Simulation summary

Formula; Space group; Case; Functional; Remark; Result
monoclinic NbSn2Se6; C2/m; -; r2SCAN-L; -; mean density of states in a window of roughly ±0.4 eV centred on EF 0.311 states/eV per atom
HfZrB4; P6/mmm; -; DFT-PBEsol; -; "elastic modulus C33 463.5 GPa; elastic modulus C44 270.4 GPa; ν (Hill average) 0.133; aggregate compressional wave velocity VP 8.195 km/s; isotropic aggregate VS 5.330 km/s; Debye temperature from elastic wave velocities 810.4 K"
monoclinic InGaS2; C2/c; (100)-oriented surface, 11.7 Å film; WC; -; workfunction 5.14 eV
Ba2Cu2BiS5; C2/m; -; DFT-r2SCAN; -; calculated band-gap energy 0.00 eV
tetragonal Ga3Al4As7; I-4m2; substitutional mercury on the gallium site (Hg(Ga)) (site 1 of 2), 1 in 6; PET-OMat-S (machine-learned potential); -; ΔE_sub 1.43 eV
hexagonal Ti2Co3Ge; P63/mmc; substitutional aluminum on the germanium site (Al(Ge)), 1 in 6; DFT-r2SCAN; -; mean density of states in a window of roughly ±0.4 eV centred on EF 1.048 states/eV per atom
rhombohedral RhTe6Cl3; R-3c; substitutional sulfur on the chlorine site (S(Cl)), 1 in 12; DD-RSH-CAM; -; "calculated largest eigenvalue gap in the neighborhood of the Fermi level 1.308 eV; highest spin magnetic moment among all atomic sites 0.069 Bohr magnetons"
tetragonal SrSiAs2; I-42d; -; PET-OMAD-S (machine-learned potential); -; atomic volume 24.8 Å^3/atom
tetragonal TaWN; P4/nmm; (100)-oriented surface, 9.2 Å film; HSE12s; -; mean density of states in a window of roughly ±0.2 eV centred on EF 0.425 states/eV per atom
YZrHCl; R3m; (11-20) surface, 7.0 Å film; WC; -; CBM depth below vacuum 2.82 eV
Ba2Sr2Zn; -; slab cut parallel to the (001) plane, about 13 Å thick (on the ordered crystal's own axes), with Ca for the outermost Sr; DFT-PBEsol; -; mean density of states in a window of roughly ±0.2 eV centred on EF 1.321 states/eV per atom
tetragonal Ti2RuSi2; P4/mbm; (100)-oriented surface, 12.3 Å film; N12; doubtful: it includes the strain energy of another functional's geometry; surface energy 2.81 J/m²